Simulation summary

r²SCAN run on hcp-Ru STGB (20-21)[1-210] with In solute, substituting for Ru 1.3 Å from the boundary plane, one solute atom per 0.72 nm² (remark: this method missed its lab check) finished: dopant or impurity segregation energy, bulk Ru substitutional site as zero (negative if trapped) = -0.54 eV
r²SCAN run on P at the coincidence interface of Ru(0001) with N-terminated wurtzite AlN(000-1), one solute atom per 0.76 nm², matched at 4:3 surface cells, rotated by 30°, AlN strained by 0.5% and 0.5% (remark: not checked against measurements; an idealized interface, with no sites tried inside the AlN) finished: lowest segregation energy, referenced to a substitutional site in bulk Ru (negative values favour segregation) = -1.78 eV
r²SCAN run on interfacial Nb in the Ru(0001)/bcc-Ta(110) coincidence-lattice supercell, substituting on the most compressed Ru site, one solute atom per 0.76 nm², matched at 6:5 surface cells, rotated by 19.5°, Ta strained by 0.2% and -1.8% (remark: not checked against measurements; an idealized interface, with no sites tried inside the Ta) finished: dopant or impurity segregation energy, bulk Ru substitutional site as zero (negative if trapped) = 0.01 eV
r²SCAN run on F at the Ru(0001)/Si-terminated 3C-SiC(111) coincidence interface, substituting on the most compressed Ru site, one solute atom per 0.76 nm², matched at 4:3 surface cells, rotated by 30°, SiC strained by 1.4% and 1.4% (remark: not checked against measurements; an idealized interface, with no sites tried inside the SiC) finished: dopant or impurity segregation energy, bulk Ru substitutional site as zero (negative if trapped) = -0.48 eV
r²SCAN run on Cr at the coincidence-site interface formed by Ru(0001) and low (α) quartz SiO2(0001) with O termination, substituting on the most open Ru site, one solute atom per 0.82 nm², matched at 13:4 surface cells, rotated by 13.9°, SiO2 strained by -0.9% and -0.9% (remark: not checked against measurements; an idealized interface, with no sites tried inside the SiO2; the solute relaxes over 1 Å off that site) finished: dopant or impurity segregation energy, bulk Ru substitutional site as zero (negative if trapped) = -1.35 eV
r²SCAN run on Ru(0001)/Ti(0001) coincidence interface with a solute Ag atom, substituting on the most compressed Ru site, one solute atom per 1.01 nm², matched at 16:13 surface cells, rotated by 13.9°, Ti strained by 2.2% and 2.2% (remark: not checked against measurements; an idealized interface, with no sites tried inside the Ti; a lower structure may exist) finished: dopant or impurity segregation energy, bulk Ru substitutional site as zero (negative if trapped) = -0.20 eV
r²SCAN run on Nb at the coincidence interface of Ru(0001) with β-Si3N4(0001), substituting on the most compressed Ru site, one solute atom per 1.58 nm², matched at 25:3 surface cells, rotated by 30°, Si3N4 strained by 2.6% and 2.6% (remark: not checked against measurements; an idealized interface, with no sites tried inside the Si3N4) finished: dopant or impurity segregation energy, bulk Ru substitutional site as zero (negative if trapped) = -0.60 eV
r²SCAN run on Mo at the coincidence boundary between Ru (0001) and TiN (001), one solute atom per 1.01 nm², matched at 16:11 surface cells, rotated by 4.3°, TiN strained by 3.1% and -0.2% (remark: not checked against measurements; an idealized interface, with no sites tried inside the TiN) finished: lowest segregation energy, referenced to a substitutional site in bulk Ru (negative values favour segregation) = -0.33 eV